First-principles data

monoclinic GeNiRuSi in Pm / DFT-PBE / formation energy: -0.42 eV/atom
orthorhombic AgCuPdSn in Pmn2₁ / MACE-MPA-0 (machine-learned potential) / volume: 16.6 Å³/atom
SSeSn, two-dimensional crystal, two layers, turned 180°, Se over S / PBE0@PBE / calculated smallest direct gap: 2.515 eV
Bi₂PbTe₄, two-dimensional crystal / DFT-HSE06 / electron affinity: 4.29 eV
monoclinic AlAsGa₃P₂Sb in Cm, 1 + 1 superlattice / DFT-r2SCAN / volume: 22.9 Å³/atom
orthorhombic Cd₃SSe₂ in Imm2 / PET-OMAD-S+D3(BJ) (machine-learned potential) / volume: 26.1 Å³/atom
ordered In₀.₅Ga₀.₅S, two-dimensional crystal, two layers, turned 180°, S over Ga / PBE+D3(BJ) (remark: doubtful) / electron affinity: 4.24 eV
S₂Ta, two-dimensional crystal, two layers, parallel, S over a deeper S / DFT (LDA) / density of states within about 0.2 eV of the Fermi level: 0.538 states/eV per atom
monoclinic Cd₂Hg₂S₂SeTe in Pm, 2 + 2 superlattice / DFT-PBE / density: 6.244 g/cm³ / mean distance to the nearest neighbour: 2.640 Å / lattice constant a: 8.787 Å / lattice constant b: 4.379 Å / lattice constant c: 12.39 Å / β of the conventional cell: 90.22 °
CrSiMo2N4 in P-3m1, 2 + 2 superlattice / DFT-PBEsol / density of states within about 0.4 eV of the Fermi level: 0.479 states/eV per atom
Sb₂SeTe₂, two-dimensional crystal, two layers, parallel, Te over Sb / DFT (LDA) (remark: doubtful) / electron affinity: 4.95 eV
L10 NiPd in P4/mmm, 1 + 1 superlattice / DFT-PBEsol / density of states within about 0.4 eV of the Fermi level: 1.495 states/eV per atom / spin polarisation near the Fermi level: -60.05 % / largest spin moment on one atom: 0.806 μB
cubic Bi₃Th in Pm-3m / DFT-PBEsol / volume: 29.2 Å³/atom
hexagonal GaO₃Sc in P6₃/mmc / DFT (LDA) / density: 5.050 g/cm³ / mean distance to the nearest neighbour: 1.950 Å / lattice constant a: 3.261 Å / lattice constant c: 11.62 Å / mean distance from Sc to its 6 nearest neighbours: 2.118 Å
trigonal GdO₃Sc in P-3m1, 4 + 4 superlattice / B3LYP+D3(BJ)-ATM / magnetic moment: 1.40 μB/atom
SrBaHfZrO6 in P4/mmm, 2 + 2 superlattice / MACE-MPA-0 (machine-learned potential) / formation energy: -3.44 eV/atom